Computed values

r2SCAN predicts that tetragonal Cr3Ni12Cu intermetallic [P4/mmm, no. 123] has a mean Bader charge (Cr) of 0.85 e, a mean Bader charge (Ni) of -0.21 e and a mean Bader charge (Cu) of 0.02 e.
r2SCAN gives tetragonal LaNb2Ga4 intermetallic [I4/mmm, no. 139] a mean Bader charge (La) of 1.36 e, a mean Bader charge (Nb) of 0.56 e and a mean Bader charge (Ga) of -0.62 e.
r2SCAN predicts that BaAu8Bi3 [P3m1] has a mean Bader charge (Ba) of 1.34 e, a mean Bader charge (Au) of -0.32 e and a mean Bader charge (Bi) of 0.41 e.
r2SCAN+rVV10 gives rhombohedral indium tin bromide In6SnBr8 [R-3, no. 148] a mean Bader charge (In) of 0.71 e, a mean Bader charge (Sn) of 1.16 e and a mean Bader charge (Br) of -0.68 e.